Computed values

Crystal & Space group & System & Method & Remark & Result \\
\hline
tetragonal Ti₅Se₄ & I4/m & under biaxial strain of -0.75% in the (001) plane & r²SCAN & - & density of states within about 0.2 eV of the Fermi level 0.682 states/eV per atom; energy relative to the unstrained cell 1.163 meV/atom; mean in-plane stress, positive in tension -1.479 GPa \\
monoclinic TaVMoSi₆ & P2 & under biaxial strain of -1.2% in the (001) plane & PBEsol & - & density of states within about 0.2 eV of the Fermi level 0.378 states/eV per atom \\
hexagonal LuTi₅ & P6/mmm & - & r²SCAN & - & density of states within about 0.2 eV of the Fermi level 1.861 states/eV per atom \\
monoclinic ordered Ta₀.₅Nb₀.₅C & C2/m & -0.8% [001] uniaxial strain & r²SCAN & - & density of states within about 0.2 eV of the Fermi level 0.340 states/eV per atom; energy relative to the unstrained cell 1.112 meV/atom; uniaxial stress, positive in tension -3.955 GPa \\
rhombohedral Pt₃NiAl₄ & R3 & uniaxially strained by +2% along [1-100], zero transverse strain & PBEsol & doubtful & density of states within about 0.2 eV of the Fermi level 0.200 states/eV per atom \\
tetragonal Cu₂InSn & P4/mmm & - & WC & doubtful & density of states within about 0.2 eV of the Fermi level 0.370 states/eV per atom \\
monoclinic ZrTaWSi₆ & P2 & +1.5% [010] uniaxial strain & PBEsol & - & density of states within about 0.2 eV of the Fermi level 0.311 states/eV per atom; energy relative to the unstrained cell 4.285 meV/atom; uniaxial stress, positive in tension 6.083 GPa \\
tetragonal Ba₂TiRuO₆ & P4/mmm & under biaxial strain of -1.5% in the (001) plane & PBEsol & - & density of states within about 0.2 eV of the Fermi level 0.365 states/eV per atom; energy relative to the unstrained cell 7.161 meV/atom; mean in-plane stress, positive in tension -5.897 GPa \\
Sr2HfFeO6 & Fm-3m & +1.6% biaxial strain in the (001) plane & r²SCAN & doubtful & density of states within about 0.2 eV of the Fermi level 0.145 states/eV per atom; spin polarisation near the Fermi level 99.99 %; largest spin moment on one atom 3.491 μB; energy relative to the unstrained cell -15.19 meV/atom \\
orthorhombic AuAg₂Sb₂ & Aea2 & - & r²SCAN & - & density of states within about 0.2 eV of the Fermi level 0.269 states/eV per atom \\
NbNiSi4 & F222 & - & WC & - & density of states within about 0.2 eV of the Fermi level 0.708 states/eV per atom \\
tetragonal ZrNbCN & P4/mmm & - & MS2 & - & density of states within about 0.2 eV of the Fermi level 0.363 states/eV per atom; mean Fermi velocity 7.864 10⁵ m/s \\
rhombohedral ordered BeIr₂Ga₀.₅Al₀.₅ & R-3m & under biaxial strain of +0.8% in the (0001) plane & LDA & - & density of states within about 0.2 eV of the Fermi level 0.280 states/eV per atom \\
tetragonal HfW & P4/mmm & - & PBEsol & - & density of states within about 0.2 eV of the Fermi level 1.002 states/eV per atom; mean Fermi velocity 4.823 10⁵ m/s \\
orthorhombic TiAl₂ & Cmmm & - & LAK & - & density of states within about 0.2 eV of the Fermi level 0.376 states/eV per atom \\
L12 PtNi₃ & Pm-3m & - & PBEsol & - & density of states within about 0.2 eV of the Fermi level 1.646 states/eV per atom; mean Fermi velocity 2.531 10⁵ m/s; spin polarisation near the Fermi level -67.45 %; largest spin moment on one atom 0.762 μB \\
tetragonal TaMoC₂ & P4/mmm & +2% [110] uniaxial strain & AM05 & - & density of states within about 0.2 eV of the Fermi level 0.450 states/eV per atom; energy relative to the unstrained cell 8.849 meV/atom; uniaxial stress, positive in tension 13.08 GPa \\
tetragonal MnFeNi₆ & P4/mmm & under biaxial strain of +0.8% in the (001) plane & WC & - & density of states within about 0.2 eV of the Fermi level 0.732 states/eV per atom; spin polarisation near the Fermi level -39.46 %; largest spin moment on one atom 3.281 μB \\
orthorhombic AsSbSeTe₂ & Imm2 & - & PBE & - & density of states within about 0.2 eV of the Fermi level 0.634 states/eV per atom \\
tetragonal YMnSi & P4/nmm & - & LDA & - & density of states within about 0.2 eV of the Fermi level 0.763 states/eV per atom; spin polarisation near the Fermi level -39.59 %; largest spin moment on one atom 2.183 μB \\
NiAs-type PtSb & P6₃/mmc & - & PBEsol & - & density of states within about 0.2 eV of the Fermi level 0.446 states/eV per atom; mean Fermi velocity 8.054 10⁵ m/s \\
orthorhombic NbW₂Si₆ & C222 & - & RPBE & - & density of states within about 0.2 eV of the Fermi level 0.252 states/eV per atom \\
rhombohedral ordered Zr₀.₅Ti₀.₅N & R-3m & at p = 20 GPa & PBE+SOC & - & density of states within about 0.2 eV of the Fermi level 0.364 states/eV per atom \\
rock-salt ZrN & Fm-3m & - & revPBE & - & density of states within about 0.2 eV of the Fermi level 0.342 states/eV per atom \\
monoclinic Mg₃In₃Si₂ & Pm & under biaxial strain of -2.4% in the (001) plane & PBE & - & density of states within about 0.2 eV of the Fermi level 0.344 states/eV per atom; energy relative to the unstrained cell 6.606 meV/atom; mean in-plane stress, positive in tension -1.981 GPa \\
AuSn3 & Pm-3m & - & AM05 & doubtful & density of states within about 0.2 eV of the Fermi level 0.377 states/eV per atom \\
cubic Nb₃Sn & Pm-3m & - & PBEsol & - & density of states within about 0.2 eV of the Fermi level 1.028 states/eV per atom \\
trigonal CoRu₃Ni₂Si₃ & P3m1 & keeping the CoPt₃Ni₂Si₃ lattice & vdW-DF-C09 & - & density of states within about 0.2 eV of the Fermi level 1.132 states/eV per atom; spin polarisation near the Fermi level -8.27 %; largest spin moment on one atom 1.637 μB \\
rhombohedral TiBiFe₂O₆ & R3 & - & SCAN & not the ground state & density of states within about 0.2 eV of the Fermi level 0.459 states/eV per atom; spin polarisation near the Fermi level -100 %; largest spin moment on one atom 3.913 μB \\
BaAl4 & I4/mmm & +0.75% uniaxial strain along [001] & LAK & - & density of states within about 0.2 eV of the Fermi level 0.229 states/eV per atom \\
rhombohedral AsMn₂SbO₆ & R3m & ε_biax = +3% in the (0001) plane, all other strains zero & PBEsol & - & density of states within about 0.2 eV of the Fermi level 0.164 states/eV per atom; spin polarisation near the Fermi level 100 %; largest spin moment on one atom 3.764 μB \\
NbW2 & Fmmm & - & PW91 & - & density of states within about 0.2 eV of the Fermi level 0.450 states/eV per atom; mean Fermi velocity 8.093 10⁵ m/s \\